Calculated properties

orthorhombic ScPdGa [Pnma, no. 62] by r2SCAN → plasma frequency 4.58 eV, rms Fermi velocity 5.50 ×10⁵ m/s, resistivity times mean free path 13.4 ×10⁻¹⁶ Ω m², lowest plasma frequency 3.56 eV, highest plasma frequency 5.56 eV, resistivity times mean free path along best axis 9.46 ×10⁻¹⁶ Ω m²
tetragonal LaPdCuGe2 [P4/nmm, no. 129] by r2SCAN → plasma frequency 4.96 eV, rms Fermi velocity 7.08 ×10⁵ m/s, resistivity times mean free path 14.8 ×10⁻¹⁶ Ω m², lowest plasma frequency 3.95 eV, highest plasma frequency 5.40 eV, resistivity times mean free path along best axis 12.6 ×10⁻¹⁶ Ω m²
YSc2Al [P4/mmm] by r2SCAN → plasma frequency 2.99 eV, rms Fermi velocity 3.39 ×10⁵ m/s, resistivity times mean free path 19.9 ×10⁻¹⁶ Ω m², lowest plasma frequency 2.81 eV, highest plasma frequency 3.08 eV, resistivity times mean free path along best axis 18.6 ×10⁻¹⁶ Ω m²
orthorhombic Pd14PtZn [Amm2, no. 38] by r2SCAN → plasma frequency 4.41 eV, rms Fermi velocity 2.98 ×10⁵ m/s, resistivity times mean free path 9.53 ×10⁻¹⁶ Ω m², lowest plasma frequency 3.60 eV, highest plasma frequency 4.81 eV, resistivity times mean free path along best axis 8.46 ×10⁻¹⁶ Ω m²